Simulation summary

Q: What does optB86b-vdW give for ordered ScPt2Zn0.5Cd0.5 (Cmmm, orthorhombic) (remark: doubtful: it includes the strain energy of another functional's geometry)?
A: The enthalpy of mixing ΔH_mix from the I4/mmm end members ScPt2Zn and ScPt2Cd is 8.252 meV/atom.